compound, space group, system, theory, result
3R-WSe2, R3m, -, r2SCAN+rVV10, W c-axis RMS displacement at 298 K 0.077 angstrom; rms displacement of W perpendicular to c at 298 K 0.062 angstrom; Se c-axis RMS displacement at 298 K 0.081 angstrom; rms displacement of Se perpendicular to c at 298 K 0.072 angstrom
Ba3Sc2O5S, P4/mmm, electrons, r2SCAN + spin-orbit coupling, maximum PF/τ at 300 K 4.5 ×10¹⁰ W/(m K² s); maximum PF/τ at 600 K 14 ×10¹⁰ W/(m K² s); maximum PF/τ at 900 K 23 ×10¹⁰ W/(m K² s)